Computed values

a (100)-oriented tetragonal VGeSb surface (P4/nmm, no. 129) (5.4 Å thin film) was studied in HSEsol, where its calculated bandgap energy equals 0.00 eV.